Crystal  Symmetry  Theory  Interband ε2 (3 eV)  Interband ε2 (5 eV)
TaNi2Sb2  Pnma  r²SCAN+rVV10  22  9.7